When Ba2LaSbO6 (space group Pn-3) is calculated with DFT-r2SCAN, the electron effective mass is 0.58 m_e.
When F2MgO2 (space group C2/m) is calculated with r²SCAN+rVV10, the electron effective mass is 4.90 m_e.
When Cs2V4O9 (space group P42/m) is calculated with r²SCAN+U, the electron effective mass is 27.00 m_e.
When C2CdMnO6 (space group R-3) is calculated with r²SCAN+U, the electron effective mass is 0.80 m_e.